Computed values

isolated neutral He–Ru atom pair, lowest electronic state found, classical scattering by the repulsive part of the potential, He striking Ru at rest, by laboratory energy; scalar-relativistic r²SCAN (remark: not checked against measurements); nuclear stopping cross-section Sn(E) at E = 104 eV 11.6 eV Å²; nuclear stopping cross-section Sn(E) at E = 312 eV 18.2 eV Å²; nuclear stopping cross-section Sn(E) at E = 1040 eV 25.2 eV Å²; nuclear stopping cross-section Sn(E) at E = 3119 eV 26.7 eV Å²
YAG (Y3Al5O12) [Ia-3d], B on Y's site; DD-RSH-CAM (remark: the carriers may be the host's own; a charge may not be stable); lowest stable net charge -2 e